{"formula": "trigonal ordered Al0.5Ga0.5Sb0.25As0.75", "sg": "P3m1", "case": "4/4 SL", "xc": "DFT (r2SCAN)", "formation energy [eV/atom]": -0.43}
{"formula": "In3GaAl2As6", "sg": "P-4m2", "xc": "PBEsol0", "calculated band gap [eV]": 1.87}
{"formula": "tetragonal In1 Na1 O1", "sg": "P4/mmm", "xc": "DFT (PBE)", "formation energy [eV/atom]": -0.91}
{"formula": "tetragonal ordered Sc0.5Ga0.5N", "sg": "P4/mmm", "xc": "DFT (PBE)", "formation energy [eV/atom]": -0.87}
{"formula": "orthorhombic Ge1 Pb1 Pd2", "sg": "Pmn21", "xc": "PET-OMat-S (machine-learned potential)", "bulk modulus [GPa]": 93}
{"formula": "monoclinic Ge4 Ni1 Pd1 Pt2", "sg": "Pm", "case": "2/2 SL", "xc": "DFT (PBE)", "calculated band gap [eV]": 0.00}
{"formula": "monoclinic Al1 Ga1 In1 P3", "sg": "Pm", "case": "1/1 SL", "xc": "GFN1-xTB (tight binding)", "shear modulus (Hill average) [GPa]": 33.11, "Young's modulus (Hill average) [GPa]": 86.02}
{"formula": "ZrAsBr", "case": "sheet, two layers, parallel, As over Br", "xc": "DFT (r2SCAN)", "remark": "doubtful", "ionization potential [eV]": 4.80}
{"formula": "monoclinic Al1 Ga1 O3", "sg": "Cm", "xc": "DFT (PBEsol)", "mean distance from Ga to its 4 nearest neighbours [Å]": 1.899}
{"formula": "CdZnSeS", "sg": "Pmm2", "case": "3 + 3 superlattice", "xc": "DFT (PBE)", "density [g/cm³]": 4.861, "mean distance to the nearest neighbour [Å]": 2.476, "lattice constant a [Å]": 4.091, "lattice constant b [Å]": 4.108, "lattice constant c [Å]": 17.61, "mean distance from Se to its 4 nearest neighbours [Å]": 2.569}
{"formula": "Bi2SeTe2", "case": "sheet, two layers, parallel, Te over Bi", "xc": "DFT (PBE)", "remark": "doubtful", "ionization potential [eV]": 5.77}
{"formula": "GaS (gallium(II) sulfide)", "case": "2D slab, parallel-stacked bilayer with S in the hollow position", "xc": "PBE+D3(BJ)", "ionization potential [eV]": 5.98}